DFT results

## gas-phase reaction Al(N(CH3)2)2(Me-amd) → AlH(N(CH3)2)(Me-amd) + CH3NCH2, Me-amd: N,N'-dimethylacetamidinate
rev-vdW-DF2//PBE0-D3(BJ) results
remark: the same calculation in ωB97M-V missed its lab check on main-group barriers
ΔH‡_298 (single step): 186.2 kJ mol⁻¹

## Pca2₁ HfO₂ with 3.12% Ca on cation sites, compensated by vacancies on 1.56% of O sites, (111) epitaxial film, biaxial strain of +3%, alloy modelled by one Hf₃₁CaO₆₃ SQS, spatially uniform switching where the spacer layers turn polar and the polar layers turn into spacers
r²SCAN results
remark: not checked against measurements
energy offset of the reversed-polarization state from the starting state, without dopant migration: 7.0 meV per formula unit
half the switched polarization along c: 38.6 μC/cm2

## HCOO adsorbed on Ru(0001) precovered with 1.9 (Cp) per nm², 1.59 nm² cell
rev-vdW-DF2 results
net adsorbate charge (Bader partitioning of the electron density): -0.65 e
work-function difference between the surface with and without the adsorbate: -0.09 eV
highest-frequency harmonic mode of the adsorbate: 2921 cm^-1

## one Zn atom on substrate-free graphene with a V_6 hole (one C6 ring removed) and one F attached to each of its 6 rim atoms
RPBE on r²SCAN+rVV10 geometries results
remark: the same calculation in r2SCAN+rVV10 missed its lab check; a lower state that displaces an atom of the sheet isn't counted; a site away from the opening is lower
depth of the deepest binding site below the free-atom energy (positive if bound): -0.04 eV
most favorable site energy, adatom on the perfect sheet as reference: -0.05 eV